First-principles data

crystal & symmetry & case & theory & remark & volume occupied by a single inserted Cd atom [Å^3] \\
\hline
Ca$_4$Pd$_3$Cu & Pmm2 & Cd interstitial (Cd$_{i}$) & r²SCAN & with one Pd atom pushed out of its site & 25.8 \\
ScWN$_3$ & R3c & Cd interstitial (Cd$_{i}$) & r²SCAN & with one Sc atom pushed out of its site & 21.1 \\